- amorphous oxide with a metal composition of In:Ga:Zn = 5:1:3, O atom (neighbours Zn at 1.93 Å (which has 4 O), Zn at 1.98 Å (4 O), Zn at 2.00 Å (4 O), In at 2.35 Å (5 O); 3.05 Å from the defect) at an O vacancy holding one H (charge +1; as H on metal; the missing O was bonded to 3 In and 1 Zn; nearest metals Zn at 1.9 Å, In at 2.1 Å, In at 2.2 Å, In at 2.8 Å and Zn at 3.0 Å): r²SCAN ΔSCF (remark: not checked against measurements; a learned potential made the glass; without the cell's charged background, about 0.2 eV higher per unit of positive charge) O 1s core-level shift (CLS) from the mean O binding energy in the pristine film -0.32 eV
- amorphous In-Zn-O with In:Zn = 1:2, Zn atom (bonded to 4 O; 3.41 Å from the defect) at an O vacancy (charge 0; the missing O was bonded to 1 In and 2 Zn; nearest metals Zn at 1.6 Å, Zn at 1.6 Å, In at 1.9 Å, Zn at 3.3 Å and Zn at 3.4 Å): r2SCAN (remark: not checked against measurements; a learned potential made the glass; with the core hole its sign may differ) initial-state chemical shift of the Zn 1s binding energy from its mean in the defect-free film 0.05 eV, initial-state Zn 1s core-level binding energy shift relative to the same atom in the defect-free structure -0.01 eV
- Co on the Sc site at the coincidence interface between Al3Sc(111) and O-terminated α-quartz SiO2(0001), one solute per 0.87 nm² of interface, lattice-matched at 3:4 surface cells with a 30° twist, mismatch strain of 1.7% and 1.7% taken up by SiO2: RPBE (remark: not checked against measurements; an idealized interface, with no sites tried inside the SiO2; the partner has distorted; a lower structure may exist; the solute relaxes over 1 Å off that site) impurity segregation energy at the most favourable site with respect to a substitutional lattice site in bulk Al3Sc (negative = exothermic) -1.06 eV
- zinc-blende gallium phosphide, substitutional vanadium impurity at the Ga site, μ_tot(q = 0) = 2 μB, μ_tot(q = -1) = 3 μB: HSE06 + one-dimensional multiphonon theory (remark: from an extrapolated curve; other routes probably dominate; such values missed their lab check badly, and real capture can be far faster) direct multiphonon-emission cross section for conduction-band electron capture at room temperature, q = 0 1.7e-18 cm², direct multiphonon-emission cross section for conduction-band electron capture at 150 K, q = 0 7.4e-20 cm², direct multiphonon-emission cross section for conduction-band electron capture at 450 K, q = 0 1.3e-17 cm², electron capture coefficient Cn at room temperature by direct multiphonon capture, initial charge state 0 3.2e-11 cm³/s, local Arrhenius activation energy of the electron-capture cross-section σn at about 300 K, trap charge 0 before capture 0.13 eV
- model 2 of the amorphous SiO2/amorphous InGaZnO4 heterostructure, O atom (bonded to 1 Si at 1.58 Å and 1 In at 2.05 Å with an angle of 130°; 2.7 Å from the defect's centre; 1.7 Å into the amorphous SiO2 from the interface) at an O vacancy with added 2 F (charge 0; at the interface) in a stack: PBEsol ΔSCF on HSE06 geometries (remark: atoms' shifts narrowly missed their lab check; one small model of the interface) O 1s BE shift vs. the same atom without the defect -0.16 eV, O 1s initial-state shift referenced to the same atom without the defect -0.17 eV, final-state component of the O 1s CLS vs. the same atom in the defect-free cell 0.01 eV
- amorphous InGaZnO4 with 6.9 OH per nm², band of the bend of OH bonded to Ga and In (mixed with the bend of OH bonded to two Zn; the 3rd highest in wavenumber of 3 such; one mode per cell) at the reacting site after the step O-H* + AlMe3 → O-AlMe2* + CH4, 1.2 nm² cell: r²SCAN+rVV10 (remark: such values missed their lab check in r2SCAN+rVV10; one small patch, and a learned potential made the glass; the product may have lower forms) harmonic wavenumber 715 cm-1, harmonic vibrational frequency upon H-to-D isotopic substitution 523 cm-1
- gaseous PdCp2, name: bis(cyclopentadienyl)palladium: binary-encounter-Bethe (BEB) theory on G0W0 levels//ωB97X-D3(BJ) (remark: not checked against measurements; a ground state's spin is unsure) electron-impact ionisation rate coefficient for Maxwellian electrons at kT = 2 eV 2.2e-15 m³/s, electron-impact ionisation rate coefficient for Maxwellian electrons at kT = 3 eV 1.2e-14 m³/s, electron-impact ionisation rate coefficient for Maxwellian electrons at kT = 5 eV 5.8e-14 m³/s, electron-impact ionisation rate coefficient for Maxwellian electrons at kT = 10 eV 2.5e-13 m³/s
- gaseous FeBr2(CO), name: dibromo(carbonyl)iron: binary-encounter-Bethe (BEB) theory on G0W0 levels//ωB97X-D3(BJ) (remark: not checked against measurements) total electron-impact ionization cross section at 100 eV 14.1 Å², total electron-impact ionization cross section at 200 eV 11.4 Å², total electron-impact ionization cross section at 500 eV 6.92 Å², total electron-impact ionization cross section at 1000 eV 4.27 Å²